Crystal  Method  Remark  Rate constant k(25 °C) per path for descent of the step by hopping [s⁻¹]  Rate constant k(100 °C) per path for descent of the step by hopping [s⁻¹]  Rate constant k(250 °C) per path for descent of the step by hopping [s⁻¹]  Rate constant k(400 °C) per path for descent of the step by hopping [s⁻¹]
single Bi atom adsorbed at an A-type, square-microfaceted step of Hf(0001)  transition-state theory on PBEsol  the same calculation in r2SCAN+rVV10 missed its lab check on barriers  0.20  71  57000  2.3e+06